First-principles data

crystal	system	method	remark	enthalpy at 298 K with respect to the infinitely separated reactants [kJ/mol]
the reactant complex of the gas-phase ligand exchange RhCl(PF3)2 + Al(C2H5)3 → Rh(C2H5)(PF3)2 + Al(C2H5)2Cl	singlet	ωB97M-V//ωB97X-D3(BJ)	not checked against measurements	-143.7
exit-channel complex of the gas-phase SnCl$_2$ + Al(C$_2$H$_5$)$_3$ → Sn(C$_2$H$_5$)Cl + Al(C$_2$H$_5$)$_2$Cl ligand exchange	singlet spin state	r2SCAN-D4//ωB97X-D3(BJ)	not checked against measurements	-148.4
pre-reaction complex of the gas-phase protolysis WO(OH)F₃ + H₂O → WO(OH)₂F₂ + HF	spin multiplicity 1	PBE0-D3(BJ)//ωB97X-D3(BJ)	not checked against measurements	-69.3
product complex for the gas-phase abstraction reaction RuCl₄ + CH₃ → RuCl₃ + CH₃Cl	spin multiplicity 2	PBE0-D3(BJ)//ωB97X-D3(BJ)	not checked against measurements; a ground state's spin is unsure	-127.7
the reactant complex of the gas-phase reaction Hf(CH3)2Cp2 + Si(OH)3(Si(OH)3) → Hf(Si(OH)3)(CH3)Cp2 + Si(OH)3(CH3)	singlet; second reactant: a molecular model of an oxygen vacancy, which is an Si-Si bond; surface modeled: silica	ωB97M-V//ωB97X-D3(BJ)	not checked against measurements	-29.9
product complex for the gas-phase ligand-exchange reaction RuF₅ + Al(C₂H₅)₃ → Ru(C₂H₅)F₄ + Al(C₂H₅)₂F	quartet spin state	PBE0-D3(BJ)//ωB97X-D3(BJ) (ωB97X-V for some structures)	not checked against measurements	-498.3
exit-channel complex of the gas-phase MoI$_4$ + Zn(C$_2$H$_5$)$_2$ → Mo(C$_2$H$_5$)I$_3$ + Zn(C$_2$H$_5$)I ligand exchange	triplet state	PBE0-D3(BJ)//ωB97X-D3(BJ)	not checked against measurements	-136.5
reactant complex of the gas-phase insertion Co(tmeda)Cl2 + SiF2 → Co(SiClF2)(tmeda)Cl	quartet; tmeda: tetramethylethylenediamine	PBE0-D3(BJ)//ωB97X-D3(BJ)	not checked against measurements	-63.9